| Crystal | Space group | Case | Theory | Transition level ε(+2/+1) measured from the VBM [eV] | Transition level ε(+2/+1) measured down from the CBM [eV] |
|---|---|---|---|---|---|
| InGaZnO4 | P2/m | W on In's site next to a vacancy of Zn, with its cations ordered, on the In site with 6 O neighbours at a mean 2.19 Å, net spin 1 μB at charge +2 and 0 μB at charge +1 | HSE | 0.39 | 2.63 |